{"formula": "InGaZnO4 (amorphous)", "case": "In atom (neighbours O at 2.12, 2.15, 2.24 and 2.44 Å; nearest metal Ga at 2.96 Å; 2.63 Å from the defect) with the most spin in its sphere at an O vacancy holding one H (charge 0; as H on metal; the missing O was bonded to 1 Ga and 2 Zn; nearest metals Ga at 1.7 Å, Zn at 2.1 Å, In at 2.6 Å, Zn at 3.0 Å and Zn at 3.4 Å)", "xc": "DFT-r2SCAN", "remark": "not checked against measurements; a learned potential made the glass; this method's Ga and In couplings were 30 to 70% too small in two measured radicals; the isotropic part lacks core polarization; this form is never the stable one in HSE06", "A_iso(¹¹⁵In) [MHz]": 7693, "principal hyperfine parameter Aii of ¹¹⁵In (smallest in magnitude) [MHz]": 7619, "middle eigenvalue of the In-115 hyperfine matrix (ordered by magnitude) [MHz]": 7623, "¹¹⁵In hyperfine interaction along the principal axis of strongest coupling [MHz]": 7838}